First-principles data

- ordered CaNbSn0.75Ge0.25 in Amm2: r2SCAN density 5.488 g/cm³, mean distance to the nearest neighbour 2.920 Å, lattice constant a 5.894 Å, lattice constant b 5.892 Å, lattice constant c 16.74 Å, mean distance from Ge to its 9 nearest neighbours 2.990 Å